Simulation summary

We ran DFT-PBEsol on chalcopyrite cadmium germanium phosphide and found that its lattice thermal conductivity enhancement on complete isotopic purification at 300 K (PBEsol) is 3.9 %.